[DFT (r2SCAN)] Al1 Co6 Si1 [P4/mmm], Ir in dilute solid solution: dilute heat of solution of Ir = -0.29 eV, ΔH_sol(Ir) at saturation = 0.76 eV, Ir-induced volume change per dopant atom = 5.6 Å^3
[DFT (PBEsol)] Ni7PtSi8 [P-1], dilute Ir solute: dilute heat of solution of Ir = -1.46 eV, ΔH_sol(Ir) at saturation = 0.05 eV, Ir-induced volume change per dopant atom = -1.3 Å^3
[DFT (r2SCAN)] ScZrN2 [P4/mmm], dilute Ir solute: dilute heat of solution of Ir = 3.22 eV, ΔH_sol(Ir) at saturation = 3.43 eV, Ir-induced volume change per dopant atom = 16.3 Å^3
[DFT (r2SCAN)] Zr6CN [P-31c], dilute Ir solute: dilute heat of solution of Ir = -1.19 eV, ΔH_sol(Ir) at saturation = 1.10 eV, Ir-induced volume change per dopant atom = 13.5 Å^3